DFT results

We ran PBEsol on HSE06 geometries on a substitutional S impurity at the O site adjacent to a substitutional Ca impurity at the Hf site (SO–CaHf) in monoclinic HfO₂ (No. 14) (charge -1, spin 1/2, on the O site with 3 Hf at a mean 2.08 Å, about C1 symmetry, nucleus: O with 3 Hf at 2.09 to 2.20 Å and 1 Ca at 2.35 Å, 2.94 Å from the atom with the most spin) (remark: this charge is never the stable one) and found that its isotropic part of the ¹⁷O hyperfine tensor is -11.1 MHz, its anisotropic part b of the ¹⁷O hyperfine interaction (A∥ = a_iso + 2b) is -6.23 MHz, its ¹⁷O quadrupole coupling constant is 0.62 MHz and its spin density integrated over the atom's Voronoi cell is 0.043 electrons. We ran r2SCAN on HSE06 geometries on a substitutional Ca impurity at the Al site adjacent to a substitutional Ca impurity at the Al site (CaAl–CaAl) in corundum (Al₂O₃) (charge -1, spin 1/2, about C1 symmetry, nucleus: O with 3 Al at 1.85 to 1.96 Å and 1 Ca at 2.40 Å, 2.2 Å from the atom with the most spin) (remark: in a test radical the isotropic part was over 25% off the all-electron value) and found that its isotropic part of the ¹⁷O hyperfine tensor is -76.4 MHz and its anisotropic part b of the ¹⁷O hyperfine interaction (A∥ = a_iso + 2b) is -66.7 MHz.